transition-state theory on HSE06-D3(BJ)//r²SCAN+rVV10 predicts that the reaction [C10H22Si]H* + RuO4 → [C10H22Si]ORuO2(OH)* at a full inhibitor layer of (dimethylamino)dimethyl(octyl)silane (bound by SiMe2(nOct)(NMe2) + H* → SiC10H23* + C2H7N; 0.7 per nm²) on methylated amorphous SiO2 as a model for SiOCH, with 2.8 Si–CH3 nm⁻² and 1.4 OH nm⁻² (1.45 nm² cell, gas at 10 Pa) (remark: not checked against measurements; its electronic state is in doubt; one patch of a glass that a learned potential made; the product can fall back, so it assumes a further step that takes 1 s; the slab may have a lower form; with estimated vibrations) has a log₁₀ of the net reaction rate per surface site (s⁻¹) at 150 °C, side reactions ignored of -4.3, a log₁₀ of the net reaction rate per surface site (s⁻¹) at 250 °C, side reactions ignored of -3.3 and a log₁₀ of the net reaction rate per surface site (s⁻¹) at 350 °C, side reactions ignored of -2.6.
transition-state theory on HSE06-D3(BJ)//r²SCAN+rVV10 gives the reaction Mo(CO)6 → Mo(CO)5* + CO at a full inhibitor layer of 2,2,6,6-tetramethyl-3,5-heptanedione (enol) (bound by Hthd + NH2* → C11H19O2* + NH3; 1.7 per nm²) on amorphous Si3N4 with 4.3×10¹⁴ cm⁻² NH2 and 4.3×10¹⁴ cm⁻² NH (1.16 nm² cell, gas at 10 Pa) (remark: not checked against measurements; from a constrained structure, not a true saddle; its edge-sharing tetrahedra may be unusually reactive; one patch of a glass that a learned potential made; the final products' energy is unknown; the slab has a lower form; with estimated vibrations) a log₁₀ of the net reaction rate per surface site (s⁻¹) at 150 °C, side reactions ignored of -65.2, a log₁₀ of the net reaction rate per surface site (s⁻¹) at 250 °C, side reactions ignored of -52.8 and a log₁₀ of the net reaction rate per surface site (s⁻¹) at 350 °C, side reactions ignored of -44.3.
transition-state theory on optB88-vdW//r²SCAN+rVV10 gives the reaction Ru(tmm)(CO)3 → Ru(tmm)(CO)3* (between the inhibitors; Ru(tmm)(CO)3 = tricarbonyl(trimethylenemethane)ruthenium) at a full inhibitor layer of trimethylamine (bound by NMe3 → C3H8N* + ½ H2; 3.2 per nm²), less one molecule per cell, on Ru(0001) (clean surface) (1.57 nm² cell, gas at 10 Pa) (remark: not checked against measurements; from a constrained structure, not a true saddle; other bonds change too; the top may be a constrained point on the way into the layer; with estimated vibrations) a log₁₀ of the net reaction rate per surface site (s⁻¹) at 150 °C, side reactions ignored of 4.2, a log₁₀ of the net reaction rate per surface site (s⁻¹) at 250 °C, side reactions ignored of 4.0 and a log₁₀ of the net reaction rate per surface site (s⁻¹) at 350 °C, side reactions ignored of 3.5.
transition-state theory on rev-vdW-DF2//r²SCAN+rVV10 gives the reaction Ru(tmm)(CO)3 → Ru(tmm)(CO)2* + CO* (Ru(tmm)(CO)3 = tricarbonyl(trimethylenemethane)ruthenium) at a full inhibitor layer of CF3COOH (bound by CF3COOH → C2O2F3* + ½ H2; 5.6 per nm²) on clean TiN (100) facet (1.78 nm² cell, gas at 10 Pa) (remark: not checked against measurements; from a constrained structure, not a true saddle; its electronic state is in doubt; the final products' energy is unknown; with estimated vibrations) a log₁₀ of the net reaction rate per surface site (s⁻¹) at 150 °C, side reactions ignored of -73.3, a log₁₀ of the net reaction rate per surface site (s⁻¹) at 250 °C, side reactions ignored of -59.7 and a log₁₀ of the net reaction rate per surface site (s⁻¹) at 350 °C, side reactions ignored of -50.5.
transition-state theory on ωB97M-V//r²SCAN+rVV10 predicts that the reaction [C6H6N]* + Ru(tmm)(CO)3 → [C6H6N]Ru(tmm)(CO)2* + CO (Ru(tmm)(CO)3 = tricarbonyl(trimethylenemethane)ruthenium) at a full inhibitor layer of aniline (bound by aniline + OH* → C6H6N* + H2O; 4.2 per nm²), less one molecule per cell, on a-HfO2 with a surface OH coverage of 6.7 per nm² (1.19 nm² cell, gas at 10 Pa) (remark: not checked against measurements; from a constrained structure, not a true saddle; one patch of a glass that a learned potential made; with estimated vibrations) has a log₁₀ of the net reaction rate per surface site (s⁻¹) at 150 °C, side reactions ignored of -21.5, a log₁₀ of the net reaction rate per surface site (s⁻¹) at 250 °C, side reactions ignored of -17.5 and a log₁₀ of the net reaction rate per surface site (s⁻¹) at 350 °C, side reactions ignored of -14.7.
transition-state theory on r²SCAN+rVV10 gives the reaction HfCl4 → HfCl3* + Cl* at a full inhibitor layer of pyrrole (bound by pyrrole → C4H4N* + ½ H2; 4.7 per nm²) on W(110) (clean surface) (1.48 nm² cell, gas at 10 Pa) (remark: not checked against measurements; the product can fall back, so it assumes a further step that takes 1 s; with estimated vibrations) a log₁₀ of the net reaction rate per surface site (s⁻¹) at 150 °C, side reactions ignored of -18.4, a log₁₀ of the net reaction rate per surface site (s⁻¹) at 250 °C, side reactions ignored of -17.5 and a log₁₀ of the net reaction rate per surface site (s⁻¹) at 350 °C, side reactions ignored of -16.9.
transition-state theory on HSE06-D3(BJ)//r²SCAN+rVV10 predicts that the reaction O-[C2H5]* + MoO2Cl2 → O-MoO2Cl* + [C2H5]Cl at a full inhibitor layer of iodoethane (bound by EtI + H* → C2H5* + HI; 4.5 per nm²) on a-Al2O3 with a surface OH coverage of 7.2 per nm² (1.11 nm² cell, gas at 10 Pa) (remark: not checked against measurements; from a constrained structure, not a true saddle; one patch of a glass that a learned potential made; the slab has a lower form; with estimated vibrations) has a log₁₀ of the net reaction rate per surface site (s⁻¹) at 250 °C, side reactions ignored of -7.5, a log₁₀ of the net reaction rate per surface site (s⁻¹) at 400 °C, side reactions ignored of -6.1 and a log₁₀ of the net reaction rate per surface site (s⁻¹) at 550 °C, side reactions ignored of -5.1.